Computed values

## gas-phase ligand exchange between Mo(CH2CHCH2)4 and Si2H6 to form MoH(CH2CHCH2)3 and CH2CHCH2SiH2SiH3
ωB97X-D3(BJ) results
bond length r(Mo–C) (reactant 1, reacting bond): 2.29 Å
Mayer bond order (MBO) of the reactive Mo–C bond in the first reactant: 1.93
Hirshfeld atomic charge on molybdenum in reactant 1: 0.48 e
bond distance d(Si–H) (reactant 2, reacting bond): 1.49 Å
Si-H Mayer BO (reacting bond, reactant 2): 0.95
Hirshfeld charge of the reacting Si atom in the second reactant: 0.2 e

## transition state of the gas-phase ligand exchange Mo(CH2CHCH2)Cp(CO)2 + BCl3 → MoCpCl(CO)2 + BCl2CH2CHCH2, elementary reaction 2 of 2 in the spin-singlet route
ωB97X-D3(BJ) results
r(Mo–C) of the scissile bond: 2.58 Å
MBO(Mo–C) for the bond broken during the reaction: 0.79
r(B–Cl) of the scissile bond: 3.62 Å
MBO(B–Cl) for the bond broken during the reaction: 0.04
molybdenum–chlorine distance for the bond that the reaction forms: 2.50 Å
molybdenum-chlorine bond order from Mayer analysis for the bond that the reaction forms: 0.82

## first-order saddle point on the gas-phase ligand-exchange pathway from Mo(CH2CHCH2)4 + BH3 to MoH(CH2CHCH2)3 + BH2CH2CHCH2, elementary reaction 1 of 2 in the spin-singlet route
ωB97X-D3(BJ) results
r(Mo–C) of the scissile bond: 2.39 Å
MBO(Mo–C) for the bond broken during the reaction: 1.17
r(B–H) of the scissile bond: 1.23 Å
MBO(B–H) for the bond broken during the reaction: 0.93
molybdenum–hydrogen distance for the bond that the reaction forms: 3.49 Å
molybdenum-hydrogen bond order from Mayer analysis for the bond that the reaction forms: 0.00